DFT-r2SCAN run on Co2Sc2Si (space group #71) finished: density of states at the Fermi level = 0.50 per eV per atom
DFT-r2SCAN run on Ga6RhY (space group #123) finished: density of states at the Fermi level = 0.28 per eV per atom
DFT-r2SCAN run on AuCaSi (space group #194) finished: density of states at the Fermi level = 0.44 per eV per atom
DFT-r2SCAN run on Y6InSi2 (space group Immm) finished: density of states at the Fermi level = 0.61 per eV per atom
r²SCAN+rVV10 run on AsBiCa4N (space group #107) finished: density of states at the Fermi level = 0.41 per eV per atom
DFT-r2SCAN run on AgCuSr2 (space group #38) finished: density of states at the Fermi level = 0.59 per eV per atom
DFT-r2SCAN run on Ga3Mg3Zn2 (space group #63) finished: density of states at the Fermi level = 0.29 per eV per atom
DFT-r2SCAN run on Al9Sc2Zn (space group #123) finished: density of states at the Fermi level = 0.42 per eV per atom
DFT-r2SCAN run on Ga4Ir2RhSr (space group #166) finished: density of states at the Fermi level = 0.42 per eV per atom
DFT-r2SCAN run on GaIn3IrSr (space group #51) finished: density of states at the Fermi level = 0.20 per eV per atom
DFT-r2SCAN run on La6Sn2Si (space group Amm2) finished: density of states at the Fermi level = 0.71 per eV per atom
DFT-r2SCAN run on Ge3Zr5 (space group #193) finished: density of states at the Fermi level = 0.42 per eV per atom
DFT-r2SCAN run on NbRuSn (space group #189) finished: density of states at the Fermi level = 0.39 per eV per atom
DFT-r2SCAN run on Y4RhSe2S (space group P2/m) finished: density of states at the Fermi level = 0.62 per eV per atom
DFT-r2SCAN run on AlCaPdSi2 (space group #119) finished: density of states at the Fermi level = 0.21 per eV per atom
DFT-r2SCAN run on PdSe2Te (space group #13) finished: density of states at the Fermi level = 0.51 per eV per atom
r²SCAN+rVV10 run on Bi3Ca3Rh (space group #12) finished: density of states at the Fermi level = 0.53 per eV per atom
DFT-r2SCAN run on Mo6NiSe8 (space group #1) finished: density of states at the Fermi level = 0.18 per eV per atom
DFT-r2SCAN run on Mg7Ga5 (space group C2/m) finished: density of states at the Fermi level = 0.36 per eV per atom
DFT-r2SCAN run on CaRh6Sb3Si (space group #187) finished: density of states at the Fermi level = 0.38 per eV per atom
DFT-r2SCAN run on AsZnZr4 (space group #124) finished: density of states at the Fermi level = 0.76 per eV per atom
DFT-r2SCAN run on rock-salt SnP (space group Fm-3m) finished: density of states at the Fermi level = 0.30 per eV per atom
r²SCAN+U+rVV10 run on Cs3I9Mn2Na (space group #164) finished: density of states at the Fermi level = 0.29 per eV per atom
DFT-r2SCAN run on FeCo2Pt6 (space group Fmmm) finished: density of states at the Fermi level = 0.45 per eV per atom
DFT-r2SCAN run on LuNiGe2 (space group Cmcm) finished: density of states at the Fermi level = 0.35 per eV per atom
DFT-r2SCAN run on Al2Fe (space group #62) finished: density of states at the Fermi level = 0.41 per eV per atom
r²SCAN+rVV10 run on Ba2PdZn (space group #160) finished: density of states at the Fermi level = 0.57 per eV per atom
DFT-r2SCAN run on CaMg11Zn (space group #12) finished: density of states at the Fermi level = 0.36 per eV per atom
DFT-r2SCAN run on NbFe6Al6 (space group Immm) finished: density of states at the Fermi level = 0.59 per eV per atom
DFT-r2SCAN run on Nb11Ru (space group #71) finished: density of states at the Fermi level = 1.05 per eV per atom
DFT-r2SCAN run on AgAu3La2Sn4 (space group #115) finished: density of states at the Fermi level = 0.41 per eV per atom
DFT-r2SCAN run on Al4IrPdSc2 (space group #38) finished: density of states at the Fermi level = 0.53 per eV per atom